When TaPtSe$_4$ (space group C2/m) is calculated with PBE+D3(BJ), the shortest center-to-vertex distance in the Ta coordination polyhedron is 2.574 Å and the largest Ta–ligand distance in the first coordination shell is 2.600 Å.
We ran DFT (PBEsol) on TiNb2N3 (space group C2/m) (+1% biaxial strain in the (001) plane) and found that its cell parameter a is 10.29 Å, its unit-cell edge length b is 3.071 Å, its length of lattice vector c is 8.643 Å, its mass per unit volume is 7.459 g cm⁻³, its average nearest-neighbor distance ⟨d$_{NN}$⟩ is 2.133 Å and its shortest center-to-vertex distance in the Ti coordination polyhedron is 2.101 Å.
We ran DFT-LDA on ordered Sn$_{0.125}$Si$_{0.375}$Ge$_{0.5}$ (space group R3m) ((0001) in-plane biaxial strain of -2.25%, no out-of-plane cell relaxation) and found that its near-Fermi-level density of states (DOS, window half-width ≈ 0.2 eV) is 0.085 states/eV per atom, its elastic strain energy is 13.15 meV atom⁻¹ and its mean biaxial stress (tension positive) is -4.292 GPa.
When SbAlP$_2$ (space group R3m) is calculated with PET-OMAD-S (machine-learned potential), the min. optical phonon freq. at Γ (imag. as negative) is 65.60 cm⁻¹.
When ordered PtGe$_{0.5}$Si$_{0.5}$ (space group P2$_1$/m) is calculated with DFT (PBE), the near-Fermi-level density of states (DOS, window half-width ≈ 0.2 eV) is 0.261 states/eV per atom, the polycrystalline shear modulus in the Voigt-Reuss-Hill approximation is 61.42 GPa and the polycrystalline Young's modulus (Hill) is 162.5 GPa.
When Y2Sc2Al3N7 (space group R-3m) (+1.2% biaxial strain in the (0001) plane) is calculated with DFT (PBE), the strain perpendicular to the (0001) plane is -0.466 %.
When ScTaP$_2$ (space group P-3m1) ((0001) in-plane biaxial strain of +3%, no out-of-plane cell relaxation) is calculated with DFT (PBE), the near-Fermi-level density of states (DOS, window half-width ≈ 0.2 eV) is 0.340 states/eV per atom.
When Ti2SiGe (space group Pmma) (+1% biaxial strain in the (010) plane) is calculated with r2SCAN meta-GGA, the cell parameter a is 6.441 Å, the unit-cell edge length b is 3.521 Å, the length of lattice vector c is 6.228 Å, the mass per unit volume is 4.619 g cm⁻³, the average nearest-neighbor distance ⟨d$_{NN}$⟩ is 2.608 Å and the shortest center-to-vertex distance in the Ge coordination polyhedron is 2.608 Å.
We ran DFT (PBEsol) on TaVSe$_5$ (space group Pm) and found that its average distance from the Se site to its first coordination shell is 2.575 Å.
When Nb$_3$W$_3$C$_5$ (space group Cm) ((001) in-plane biaxial strain of +1.6%, no out-of-plane cell relaxation) is calculated with r2SCAN meta-GGA, the near-Fermi-level density of states (DOS, window half-width ≈ 0.4 eV) is 0.391 states/eV per atom, the elastic strain energy is 10.29 meV atom⁻¹ and the mean biaxial stress (tension positive) is 8.640 GPa.
We ran PBE0@PBE on WMoO6 (space group Pm) (-2% biaxial strain in the (001) plane) and found that its computed E$_g$^dir is 4.173 eV.
When Mn3CoSi4 (space group R3) is calculated with r2SCAN meta-GGA, the near-Fermi-level density of states (DOS, window half-width ≈ 0.2 eV) is 0.438 states/eV per atom, the DOS spin polarization near E$_F$ is -42.19 % and the maximum site-projected spin moment is 2.339 μ_B.